Simulation summary

When a surface Hf atom (bonded to 7 O; 1.6 Å below the adsorbate-free surface's top heavy atom) beside intact adsorbed GeCl4 on hydroxylated (-111) surface of monoclinic HfO2 with 2.3 terminal and 2.3 bridging OH groups per nm² (θ = 0.76 nm⁻²) is calculated with HSE06 ΔSCF on r2SCAN+rVV10 geometries (remark: its lab check passed, but had no case like this; its calibration, in a metal, may not carry over; at best metastable, as a reacted form is lower; less sure for a transition metal in a compound), the Hf 4f7/2 binding energy (referenced to the vacuum level of the adsorbate-free surface, calibrated to one measured line) is 21.57 eV.